When Pt2VAl [P4/mmm] is calculated with DFT (r2SCAN), the magnitude of the Al quadrupole coupling constant is 0.846 MHz and the highest ν_NQR(Al) is 0.254 MHz.